First-principles data

## CaPtH4 [Immm], (100) surface, 7.7 Å film
LDA results
EA: 4.09 eV

## Ba2CaAg2S4 [C2/m], (010) surface, 8.1 Å film
r2SCAN results
EA: 2.59 eV

## CuP2BiSe6 [R-3], sheet, 2 layers
vdW-DF-cx results
EA: 4.13 eV

## orthorhombic Sb₂O₃(001) surface [Pccn, orthorhombic], 5.4 Å film
PBEsol results
EA: 5.51 eV

## LiBaGaP₂(100) surface [C2/m, monoclinic], 21.6 Å film
LDA results
EA: 3.08 eV

## Ga₂SSe₂(010) surface [Cm, monoclinic], 11.3 Å film
LDA results
EA: 4.48 eV

## SrPo(001) surface [Fm3̄m, cubic], 16.9 Å film
PBEsol+SOC results
EA: 2.82 eV

## Li₄SeO₅(001) surface [C2/c, monoclinic], 15.5 Å film
LDA results
EA: 2.89 eV

## Sc4TiO4Se4 [C2/m], (100) surface, 13.1 Å film
HSE06 results
remark: doubtful
EA: 3.84 eV

## Te(010) surface [P2₁2₁2₁, orthorhombic], 8.5 Å film
WC results
EA: 4.31 eV
observed: Te (P3121): electron affinity 4.6 eV

## MgHN(110) surface [Ama2, orthorhombic], 5.3 Å film
WC results
EA: 2.67 eV

## SrPtO₃(101̄1) surface [R3̄, rhombohedral], 9.2 Å film
BLYP results
EA: 4.54 eV

## CdInSbSe, thin (112̄0)-oriented layer, about 9 Å thick (on the ordered crystal's own axes), with As for the outermost Sb
HSE06 results
EA: 3.89 eV

## In₆TeS₃Se₂ [Cm, monoclinic], freestanding sheet, 2 layers
r2SCAN+D3(BJ) results
remark: doubtful
EA: 4.57 eV

## RbScHgBr₆(112̄0) surface [P312, trigonal], 14.1 Å film
optPBE-vdW results
EA: 4.67 eV

## YSiTe₃, freestanding sheet
TASK results
EA: 4.12 eV

## BeTlBr3 [C2/m], (001) surface, 21.7 Å film
PBEsol results
EA: 3.08 eV

## BeZnSe₂, thin (010)-oriented layer, about 8 Å thick ({110} on the underlying cubic axes)
HSE06 results
EA: 2.72 eV

## Sn(0001) surface [P6₃/mmc, hexagonal], 15.1 Å film, hydrogen-capped
r2SCAN results
EA: 4.42 eV

## YMoN₃(100) surface [Ama2, orthorhombic], 3.7 Å film
r2SCAN+SOC results
EA: 2.81 eV

## Tl₅F₃Br₂(010) surface [C2/m, monoclinic], 8.6 Å film
r2SCAN results
EA: 2.64 eV

## BiInS₃(001) surface [Pnma, orthorhombic], 19.5 Å film
PBEsol results
EA: 4.39 eV

## Rb2RuCl4Br2 [I4/mmm], (100) surface, 3.6 Å film
r2SCAN results
EA: 5.47 eV

## Ba2V2O7 [C2/m], (110) surface, 6.2 Å film
r2SCAN+rVV10 results
EA: 1.99 eV